Calculated properties

| Compound | Theory | Remark | Thermochemical threshold energy at 0 K [eV] |
|---|---|---|---|
| the gas-phase dissociative electron attachment e⁻ + Zr(SH)3 → Zr(SH)2 + SH⁻ | ωB97M-V//ωB97X-D3(BJ) | not checked against measurements; a ground state's spin is unsure | 1.73 |